Simulation summary

| formula | case | theory | remark | result |
|---|---|---|---|---|
| clean Ru(0001) | reaction MoOF4 → MoOF3* + F*, 1.01 nm² cell | optB88-vdW//r²SCAN+rVV10 | not checked against measurements | reaction energy from the separated reactants to the adsorbed products -2.05 eV |
| CH2CHO* dissociation to CH2CO* + H* at the (110) surface of molybdenum | - | RPBE//rev-vdW-DF2 | not checked against measurements | reaction energy for separately adsorbed reactants and products -0.28 eV |
| CH3NHCCH2* dissociation to CH2CNHCH2* + H* at the (111) surface of rhodium | - | rev-vdW-DF2 | not checked against measurements | reaction energy for separately adsorbed reactants and products -0.10 eV |
| amorphous Si2N2O surface terminated with 1.7 NH2, 3.4 OH and 3.4 NH groups per nm² | reaction N-H* + BCl3 → N-BCl2* + HCl, 1.18 nm² cell | ωB97M-V//r²SCAN+rVV10 | not checked against measurements; its edge-sharing tetrahedra may be unusually reactive; one patch of a glass that a learned potential made; the adsorbed by-product has given its proton to another atom; the slab has a lower form | reaction energy from the separated reactants to the adsorbed products -1.09 eV; reaction energy for desorption of the gaseous product 0.58 eV |